{"compound": "4H-silicon carbide", "system": "V_Si–B_C pair, Si on h and C on k, m = 1 μB at charge 0, m = 2 μB at charge -1, q = 0 in a metastable configuration", "method": "HSE06 + one-dimensional multiphonon theory", "remark": "the same atoms are lower as another defect; may be a broken-symmetry spin state; from an extrapolated curve; other routes probably dominate; such values missed their lab check badly, and real capture can be far faster", "direct MPE hole capture cross section at 300 K (initial charge -1) [cm²]": 5.9e-17, "direct MPE hole capture cross section at 150 K (initial charge -1) [cm²]": 6.9e-17, "direct MPE hole capture cross section at 450 K (initial charge -1) [cm²]": 7.8e-17, "direct multiphonon hole capture coefficient at 300 K for the defect in charge state -1 [cm³/s]": 5.3e-10, "activation energy of the hole capture cross section near 300 K for charge state -1 [eV]": 0.01}
{"compound": "alpha-Al2O3", "space_group": "R-3c", "system": "As on Al's site, net spin 1 μB at charge -1 and 0 μB at charge -2", "method": "r2SCAN + one-dimensional multiphonon theory with HSE06 coupling", "remark": "such values missed their lab check badly, and real capture can be far faster", "electron trapping cross-section at 300 K, direct multiphonon mechanism, trap charge -1 before capture [cm²]": 3.3e-18}